crystal & space group & functional & theoretical difference between the direct and fundamental band gaps (GLLB-SC) [eV] \\
\hline
chalcopyrite GeN₂Zn & - & GLLB-SC & 0.00 \\
chalcopyrite InLiTe₂ & I4̄2d & GLLB-SC & 0.00 \\